DFT results

Crystal  Case  Method  Remark  Initial-state Zn 1s binding-energy shift (relative to its element's mean in the defect-free film) [eV]  Initial-state Zn 1s binding-energy shift (relative to the same atom without the defect) [eV]
a-InZnO (In:Zn = 1:3)  Zn atom (bonded to 4 O; 3.29 Å from the defect) at interstitial H (charge -1; as H on metal; nearest metals Zn at 1.7 Å, Zn at 1.8 Å, Zn at 2.4 Å, Zn at 3.0 Å and Zn at 3.3 Å)  r²SCAN  not checked against measurements; a learned potential made the glass; it may ionize in a larger cell; usually not the lowest form at this charge; without the cell's charged background, about 0.2 eV higher per unit of positive charge; with the core hole its sign may differ  -0.09  -0.05
amorphous In-Ga-Zn-O (In:Ga:Zn = 1:3:2)  Zn atom (bonded to 4 O; to 5 O without the defect; 2.74 Å from the defect) at interstitial H (charge -1; as a hydroxyl; nearest metals Ga at 2.3 Å, Zn at 2.4 Å, Zn at 2.7 Å, In at 2.8 Å and Ga at 2.8 Å)  r²SCAN  not checked against measurements; a learned potential made the glass; metals trap two of the electrons, and in HSE06 such forms are almost never as stable as charge +1; includes a lasting rearrangement of the glass; without the cell's charged background, about 0.2 eV higher per unit of positive charge; with the core hole its sign may differ  0.11  0.34
a-GaZnO (Ga:Zn = 1:2)  Zn atom (bonded to 4 O; 2.48 Å from the defect) at interstitial H (charge -1; as a hydroxyl; nearest metals Zn at 2.5 Å, Ga at 2.5 Å, Zn at 2.6 Å, Zn at 2.7 Å and Zn at 3.0 Å)  r²SCAN  not checked against measurements; a learned potential made the glass; metals trap two of the electrons, and in HSE06 such forms are almost never as stable as charge +1; includes a lasting rearrangement of the glass; without the cell's charged background, about 0.2 eV higher per unit of positive charge; with the core hole its sign may differ  0.23  -0.02
a-GaZnO (Ga:Zn = 2:1)  Zn atom (bonded to 4 O; 2.47 Å from the defect) at interstitial H (charge +1; as a hydroxyl; nearest metals Ga at 2.3 Å, Zn at 2.5 Å, Zn at 2.5 Å, Ga at 2.9 Å and Ga at 3.1 Å)  r²SCAN  not checked against measurements; a learned potential made the glass; without the cell's charged background, about 0.2 eV higher per unit of positive charge; with the core hole its sign may differ  0.42  0.45
amorphous In-Zn oxide (In:Zn = 1:1)  Zn atom (neighbours O at 2.01, 2.03 and 2.07 Å; H at 1.73 Å; nearest metal Zn at 3.06 Å; 1.73 Å from the defect) at an O vacancy holding one H (charge -1; as H on metal; the missing O was bonded to 1 In and 2 Zn; nearest metals Zn at 1.7 Å, In at 1.9 Å, Zn at 2.0 Å, Zn at 3.1 Å and Zn at 3.4 Å)  r²SCAN  not checked against measurements; a learned potential made the glass; it may ionize in a larger cell; metals trap two of the electrons, and in HSE06 such forms are almost never as stable as charge +1; without the cell's charged background, about 0.2 eV higher per unit of positive charge; with the core hole its sign may differ  0.55  0.49
amorphous In-Ga-Zn-O (In:Ga:Zn = 5:1:6)  Zn atom (bonded to 4 O and 1 H; to 4 O without the defect; 1.79 Å from the defect) at interstitial H (charge -1; as H on metal; nearest metals Zn at 1.7 Å, Zn at 1.8 Å, Zn at 2.9 Å, Zn at 2.9 Å and In at 3.1 Å)  r²SCAN  not checked against measurements; a learned potential made the glass; usually not the lowest form at this charge; without the cell's charged background, about 0.2 eV higher per unit of positive charge; with the core hole its sign may differ  0.16  -0.23
a-InZnO (In:Zn = 1:5)  Zn atom (bonded to 4 O; to 3 O without the defect; 3.90 Å from the defect) at an O vacancy holding one H (charge +1; as H on metal; the missing O was bonded to 1 In and 3 Zn; nearest metals In at 2.0 Å, Zn at 2.1 Å, Zn at 2.3 Å, Zn at 3.1 Å and Zn at 3.2 Å)  r²SCAN  not checked against measurements; a learned potential made the glass; without the cell's charged background, about 0.2 eV higher per unit of positive charge; with the core hole its sign may differ  0.06  -0.72
amorphous In-Ga-Zn oxide (In:Ga:Zn = 1:1:4)  Zn atom (neighbours O at 1.92, 1.93, 2.00 and 2.08 Å; nearest metal Zn at 2.96 Å; 2.37 Å from the defect) at interstitial H (charge +1; as a hydroxyl; nearest metals Zn at 2.4 Å, Ga at 2.4 Å, Zn at 2.6 Å, In at 2.7 Å and Ga at 2.8 Å)  r²SCAN  not checked against measurements; a learned potential made the glass; includes a lasting rearrangement of the glass; without the cell's charged background, about 0.2 eV higher per unit of positive charge; with the core hole its sign may differ  0.55  0.45
InGaZnO4 (amorphous, low density, 5.53 g/cm³)  Zn atom (bonded to 4 O; 2.56 Å from the defect) at an O vacancy with one H 2.2 Å away (charge -1; as H on metal; the missing O was bonded to 2 In and 1 Ga; the metals nearest to the vacant site are In at 1.4 Å, In at 1.9 Å, Ga at 2.9 Å, Zn at 3.0 Å and Ga at 3.1 Å)  r²SCAN  not checked against measurements; a learned potential made the glass; it may ionize in a larger cell; metals trap two of the electrons, and in HSE06 such forms are almost never as stable as charge +1; without the cell's charged background, about 0.2 eV higher per unit of positive charge; with the core hole its sign may differ  -0.56  0.07
amorphous In-Ga-Zn-O (In:Ga:Zn = 1:3:6)  Zn atom (bonded to 4 O; 3.37 Å from the defect) at an O vacancy holding one H (charge +1; as H on metal; the missing O was bonded to 1 Ga and 2 Zn; nearest metals Zn at 1.8 Å, Ga at 1.8 Å, Ga at 2.8 Å, Zn at 2.9 Å and Zn at 3.4 Å)  r²SCAN  not checked against measurements; a learned potential made the glass; without the cell's charged background, about 0.2 eV higher per unit of positive charge; with the core hole its sign may differ  0.44  0.08
a-InZnO (In:Zn = 2:1)  Zn atom (bonded to 4 O; 3.84 Å from the defect) at an O vacancy with one H 3.7 Å away (charge -1; as H on metal; the missing O was bonded to 1 In and 2 Zn; the metals nearest to the vacant site are Zn at 1.7 Å, In at 1.8 Å, Zn at 1.8 Å, Zn at 3.0 Å and In at 3.4 Å)  r²SCAN  not checked against measurements; a learned potential made the glass; it may ionize in a larger cell; metals trap two of the electrons, and in HSE06 such forms are almost never as stable as charge +1; without the cell's charged background, about 0.2 eV higher per unit of positive charge; with the core hole its sign may differ  0.10  -0.21
amorphous In-Ga-Zn-O (In:Ga:Zn = 2:1:3)  Zn atom (bonded to 5 O; 3.26 Å from the defect) at an O vacancy (charge 0; the missing O was bonded to 2 In and 1 Zn; nearest metals Zn at 1.3 Å, In at 2.1 Å, In at 2.2 Å, Ga at 2.9 Å and Ga at 3.0 Å)  r²SCAN  not checked against measurements; a learned potential made the glass; with the core hole its sign may differ  -0.02  -0.04
amorphous In-Ga-Zn-O (In:Ga:Zn = 1:1:2)  Zn atom (bonded to 4 O; 3.54 Å from the defect) at an O vacancy (charge 0; the missing O was bonded to 1 In and 2 Zn; nearest metals Zn at 1.9 Å, Zn at 2.0 Å, Ga at 2.7 Å, In at 2.7 Å and Zn at 3.5 Å)  r²SCAN  not checked against measurements; a learned potential made the glass; with the core hole its sign may differ  -0.18  -0.47
amorphous In-Ga-Zn-O (In:Ga:Zn = 10:1:1)  Zn atom (bonded to 4 O; 2.81 Å from the defect) at interstitial H (charge +1; as a hydroxyl; nearest metals In at 2.8 Å, Zn at 2.8 Å, In at 2.9 Å, Ga at 3.4 Å and In at 3.7 Å)  r²SCAN  not checked against measurements; a learned potential made the glass; includes a lasting rearrangement of the glass; without the cell's charged background, about 0.2 eV higher per unit of positive charge; with the core hole its sign may differ  0.26  -0.08
amorphous In-Ga-Zn-O (In:Ga:Zn = 3:1:1)  Zn atom (bonded to 4 O; 3.73 Å from the defect) at an O vacancy with one H 3.9 Å away (charge -1; as H on metal; the missing O was bonded to 2 In and 1 Zn; the metals nearest to the vacant site are Ga at 1.1 Å, Zn at 1.8 Å, Zn at 2.0 Å, In at 3.3 Å and Zn at 3.4 Å)  r²SCAN  not checked against measurements; a learned potential made the glass; it may ionize in a larger cell; metals trap two of the electrons, and in HSE06 such forms are almost never as stable as charge +1; without the cell's charged background, about 0.2 eV higher per unit of positive charge; with the core hole its sign may differ  -0.26  -0.24
a-GaZnO (Ga:Zn = 1:5)  Zn atom (bonded to 4 O; 3.54 Å from the defect) at interstitial H (charge -1; as a hydroxyl; nearest metals Zn at 2.4 Å, Zn at 2.6 Å, Zn at 2.7 Å, Zn at 2.7 Å and Zn at 2.7 Å)  r²SCAN  not checked against measurements; a learned potential made the glass; metals trap two of the electrons, and in HSE06 such forms are almost never as stable as charge +1; includes a lasting rearrangement of the glass; without the cell's charged background, about 0.2 eV higher per unit of positive charge; with the core hole its sign may differ  0.19  -0.03
amorphous In-Ga-Zn oxide (In:Ga:Zn = 1:2:1)  Zn atom (bonded to 4 O; 2.41 Å from the defect) at interstitial H (charge -1; as H on metal; nearest metals Zn at 1.7 Å, Ga at 1.9 Å, Zn at 2.4 Å, Ga at 2.5 Å and In at 3.4 Å)  r²SCAN  not checked against measurements; a learned potential made the glass; usually not the lowest form at this charge; without the cell's charged background, about 0.2 eV higher per unit of positive charge; with the core hole its sign may differ  -0.17  -0.04
amorphous Ga-Zn oxide (Ga:Zn = 1:1)  Zn atom (bonded to 4 O; 3.74 Å from the defect) at an O vacancy (charge 0; the missing O was bonded to 1 Ga and 2 Zn; nearest metals Zn at 1.4 Å, Ga at 1.7 Å, Zn at 1.9 Å, Ga at 3.1 Å and Ga at 3.4 Å)  r²SCAN  not checked against measurements; a learned potential made the glass; with the core hole its sign may differ  0.09  0.05
amorphous In-Ga-Zn-O (In:Ga:Zn = 1:4:1)  Zn atom (bonded to 4 O; to 5 O without the defect; 3.86 Å from the defect) at an O vacancy (charge +2; the missing O was bonded to 3 Ga; nearest metals Ga at 2.3 Å, Ga at 2.3 Å, Ga at 2.9 Å, Zn at 3.0 Å and Ga at 3.0 Å)  r²SCAN  not checked against measurements; a learned potential made the glass; includes a lasting rearrangement of the glass; without the cell's charged background, about 0.2 eV higher per unit of positive charge; with the core hole its sign may differ  0.24  0.28
amorphous In-Zn oxide (In:Zn = 1:2)  Zn atom (bonded to 4 O; 3.96 Å from the defect) at interstitial H (charge +1; as a hydroxyl; nearest metals In at 2.5 Å, In at 2.5 Å, In at 2.6 Å, In at 2.7 Å and In at 3.5 Å)  r²SCAN  not checked against measurements; a learned potential made the glass; includes a lasting rearrangement of the glass; without the cell's charged background, about 0.2 eV higher per unit of positive charge; with the core hole its sign may differ  0.16  0.00